DFT results

formula, symmetry, case, functional, E_m(V_F) for 3D percolation (MLIP) [eV]
BaSiF6 (barium silicofluoride), "R-3m, no. 166", "ion: F, by: vacancy, directions: 3", a learned potential (on structures that it relaxed and DFT didn't), 1.126